| compound | symmetry | functional | result |
|---|---|---|---|
| Sr2La2HgZnTl2 | P-4m2 | r2SCAN | mass density 7.60 g/cm^3; E_hull (compound itself excluded from the hull) 24 meV atom⁻¹; cohesive energy 2.68 eV atom⁻¹; DOS at EF 0.37 per eV per atom |
| Zr₂Os₃Sb₂ | R3m, No. 160 | Meep, on r2SCAN with the gap of HSE06 | 365 nm extinction ratio as a wire-grid polarizer 50.3 dB; WGP transmittance at 365 nm 58 % |
| SrPb₄SeS₄ | I4/m, No. 87 | r2SCAN+rVV10 | heat of formation -1.02 eV atom⁻¹ |
| CoAs₂ | P2₁/c, No. 14 | r2SCAN | magnetic moment 0.00 μB/atom |
| Ba3AgGaTe5 | Pnma | r2SCAN+rVV10 | magnetic moment 0.00 μB/atom |
| Sn₃Si₄As₃P₄ | P-6, No. 174 | rev-vdW-DF2 | magnetic moment 0.00 μB/atom |
| ZrNi2B2C | I4/mmm | r2SCAN | incompressibility 234 GPa |
| Cs4Te2Se3S | Pm | r2SCAN+rVV10 | V/N 36.6 A^3/atom |